First-principles data

At the HSE03 level, Pd2W3 in I4/mmm (lattice parameters set to Nb3Pd2 values) shows a calculated energy band gap of 0.0 eV.

At the HSE level, B19 PdTi (-2.4% [100] uniaxial strain) shows a calculated energy band gap of 0.0 eV.